DFT results

O vacancy with added 2 H near the interface of SiO2 on Si(001) (model 3), 5.6 Å into the amorphous SiO2 from interface 1
functional: r2SCAN
remark: one site in one model; one charge is only metastable; the passivant doesn't stay bonded at the defect; includes a wider rearrangement of the stack; its rebonding leaves an atom further out short of a bond; the defect moves or rebonds away from this site; the same calculation in HSE06 missed its lab check
transition level above valence band of Si (+4/0): -1.65 eV

interstitial H near the interface of HfO2/SiO2 on Si(001) (model 2), 0.6 Å into the Si from interface 4, the lower (001) face of Si against SiO2, bonded to 1 O at charge +1, bonded to 1 Hf + 1 Si at charge -1
functional: TASK
remark: one site in one model; one charge is only metastable; its depth differs with its charge; the same calculation in HSE06 missed its lab check
transition level above valence band of Si (+1/0): 1.43 eV
transition level above valence band of Si (0/-1): -0.27 eV

interstitial C near the interface of Si4O5N2 on Si(001), 0.7 Å into the Si from interface 2, bonded to 1 H + 3 Si at charge +2, bonded to 3 Si at charge -2
functional: r2SCAN
remark: one site in one model; one charge is only metastable; includes a wider rearrangement of the stack; its rebonding leaves an atom further out short of a bond; not converged with the cell's size; the same calculation in HSE06 missed its lab check
transition level above valence band of Si (-1/-2): 1.21 eV

Si on Hf's site near the interface of Hf0.5Zr0.5O2/SiO2 on Si(001), 0.8 Å into the amorphous SiO2 from interface 2, the first interface of SiO2 with Hf0.5Zr0.5O2, at a site bonded to 5 O
functional: r2SCAN
remark: one site in one model; a metastable level in HSE06; the same calculation in HSE06 missed its lab check
transition level above valence band of Si (-1/-2): 0.70 eV

phosphorus substituting for silicon with added hydrogen close to the interface between Si2N2O and Si(001), 3.5 Å into the Si from interface 1
functional: HSE06
remark: one site in one model; one charge is only metastable; includes a wider rearrangement of the stack; an unsure charge correction; this method missed its lab check
transition level above valence band of Si (+1/0): 1.32 eV

O vacancy near the interface of ZrO2/SiO2 on the (001) surface of Si, 2.3 Å into the amorphous SiO2 from interface 3, the second interface of SiO2 with ZrO2, at a site bonded to 2 Si
functional: TASK
remark: one site in one model; one charge is only metastable; includes a wider rearrangement of the stack; not converged with the cell's size; the same calculation in HSE06 missed its lab check
transition level above valence band of Si (+2/0): -0.66 eV

near-interface N_Si in the Si3N4/Si(001) system, 4.3 Å into the Si from interface 1
functional: r2SCAN
remark: one site in one model; a metastable level in HSE06; the same calculation in HSE06 missed its lab check
transition level above valence band of Si (0/-1): 0.62 eV

Au on Si's site near the interface of pseudomorphic Si0.75Ge0.25 on Si(001), 2.1 Å into the Si0.75Ge0.25 from interface 1, at a site bonded to 4 Si
functional: HSE06
remark: one site in one model
transition level above valence band of Si (0/-1): 0.62 eV
transition level below conduction band of Si (0/-1): 0.51 eV